Calculated properties

crystal	space group	system	method	remark	result
gas-phase reaction CH3CH2NCH2 → CH2NCH2 + CH3	-	-	RPBE//PBE0-D3(BJ)	not checked against measurements	ΔH_r(T = 298 K) 281.3 kJ/mol
amorphous In-Zn oxide (In:Zn = 1:5)	-	Zn atom (bonded to 4 O; 3.95 Å from the defect) at an O vacancy holding one H (charge +1; as H on metal; the missing O was bonded to 2 In and 2 Zn; nearest metals Zn at 2.0 Å, Zn at 2.0 Å, In at 2.2 Å, In at 2.9 Å and Zn at 3.2 Å)	LAK on r²SCAN geometries	such values missed their lab check; a learned potential made the glass	⁶⁷Zn quadrupole coupling C_Q (eQV_zz/h) 25.4 MHz
amorphous oxide with a metal composition of In:Ga:Zn = 3:2:1	-	Zn atom (bonded to 5 O at 2.01 to 2.11 Å), undefected host, quenched structure no. 7	r²SCAN	such values missed their lab check; a learned potential made the glass	⁶⁷Zn quadrupole coupling C_Q (eQV_zz/h) 18.6 MHz; electric field gradient asymmetry parameter 0.61
cubic Al (aluminum)	Fm-3m, no. 225	I–vacancy complex, I neighboring 12 Al, incl. vacancy formation, μ_I from I2(g)	PBEsol on rescaled r²SCAN geometries	not checked against measurements	E_sol (no ZPE) 2.34 eV; ZPE-corrected solution energy (ZPE from r2SCAN) 2.35 eV
zinc blende Si0.5Ge0.5	F-43m, no. 216	Fe incorporated on the Si sublattice, an ordered alloy, charge -2, spin 2, about Td symmetry, nucleus: Ge with 4 Si at 2.40 Å, 8.21 Å from the atom with the most spin, mean of 24 alike	PBEsol on HSE06 geometries	a mean over unlike nuclei or directions	site spin magnetisation (Voronoi-cell integration) -0.001 electrons
gas-phase silyl-transfer TS leading from the reactants IrCl(CO)3 and SiH2Cl2 to the products Ir(SiHCl2)(CO)3 and HCl	-	singlet channel, step 1 out of 2	ωB97X-D3(BJ)	-	hydrogen–chlorine distance for the bond that the reaction forms 2.94 angstrom; hydrogen-chlorine bond order from Mayer analysis for the bond that the reaction forms 0.00
monoclinic gallium oxide	-	Co incorporated on the Ga sublattice, 4i Wyckoff site, 6 O neighbours, mean distance 2.00 Å, chemical potentials set to the elemental phases	HSE06	a hybrid suits this metal reservoir poorly; not checked against measurements	defect formation energy of the +1 charge state for E_F at the valence band edge 0.86 eV; defect formation energy of the -1 charge state for E_F at the valence band edge 4.32 eV
ordered Hf0.5Zr0.5O2	Pc, no. 7	Ta incorporated on the Hf sublattice paired with Al incorporated on the Zr sublattice, polar orthorhombic phase, Hf and Zr in alternate (001) planes, charge 0, atom: O with 1 Ta at 1.94 Å, 1 Zr at 2.06 Å and 1 Hf at 2.17 Å, 1.9 Å from the defect	r²SCAN	-	ground-state Bader charge of O -1.23 e; change in O Bader charge relative to the perfect crystal 0.11 e
amorphous HfO2 on an amorphous In3GaZn2O8 substrate	-	In atom (bonded to 5 O at 2.11 to 2.28 Å and 1 N at 2.36 Å; bonded to the added N; 2.7 Å into the amorphous In3GaZn2O8 from the interface) at N on O's site with added H (charge 0; 2.4 Å into the amorphous In3GaZn2O8 from the interface) in a stack	r²SCAN ΔSCF on HSE06 geometries	atoms' shifts narrowly missed their lab check; one small model of the interface	In 3d core-level shift with respect to the mean binding energy in the interior of a-In3GaZn2O8 without the defect -0.09 eV
the reaction CCHCHC* → 2 CHC* on Ir(100)	-	-	r²SCAN+rVV10//rev-vdW-DF2	the same calculation in rev-vdW-DF2 missed its lab check	activation energy from the adsorbed reactant 1.35 eV
reaction Mo(N(CH3)2)4* → Mo(CH3NCH2)(N(CH3)2)3* + H* on Si-terminated tetragonal MoSi2(112) precovered with 6.1 Cl per nm²	-	supercell area of 1.65 nm²	optB88-vdW//rev-vdW-DF2	the same calculation in rev-vdW-DF2 missed its lab check on clean surfaces' barriers; the surface itself rearranges; includes a transfer of charge that depends on the cell, and is probably overstated; the layer rearranges into a higher form than its reference, and a lower one may exist; the search may have missed a lower arrangement of the layer; may include a further rebuilding of the surface	activation energy from the adsorbed reactant 1.34 eV
a regular Al-O bond near the interface of amorphous Al2O3 on SnO(001)	-	0.4 Å into the amorphous Al2O3 from interface 1, total charge 0, reaction: Al-O + HF → Al-F + H-O	HISS	one path at one site in one model; the bonds that change differ from those named; an end point may not be fully relaxed; may include a change elsewhere in the stack; the path dips below its start; not checked against measurements	ΔE = E_final − E_initial -1.01 eV
B-Nb2O5	C2/c	Cu on Nb's site	HSE06	less sure for a partly filled d or f shell; the host's gap is unsure; this method missed its lab check	trap level E_t − E_v (+3/+1) 1.01 eV; trap depth E_c − E_t (+3/+1) 3.07 eV; trap level E_t − E_v (+1/0) 1.33 eV; trap depth E_c − E_t (+1/0) 2.75 eV; trap level E_t − E_v (0/-3) 1.81 eV; trap depth E_c − E_t (0/-3) 2.27 eV
gas-phase silylation Ni(CH2CHCH2)Cp + Si2Cl6 → Ni(SiCl3)Cp + SiCl3CH2CHCH2	-	-	ωB97X-D3(BJ)	-	entropy of the singlet transition state for step 2 of 2 relative to the separated reactants at 298 K and 1 bar -199.5 J/(mol K); ΔZPVE (TS minus isolated reactants, singlet PES, step 2 of 2) 3.6 kJ/mol
cubic ScAl	Pm-3m, no. 221	vacancy-mediated Ti diffusion, occupying the Sc lattice site, associated with a missing Sc atom	PBEsol on r²SCAN geometries	not checked against measurements	solute–vacancy binding energy (positive = attractive) 0.13 eV
the gas-phase abstraction Rh(Me-amd)(CO)2 + Br → Rh(CH3NC(CH3)NCH2)(CO)2 + HBr	-	Me-amd: N,N'-dimethylacetamidinate	ωB97M-V on a saddle from the learned potential OrbMol-v2	not checked against measurements; DFT didn't confirm this saddle	TS electronic energy relative to isolated reactants (doublet surface) -23.5 kJ/mol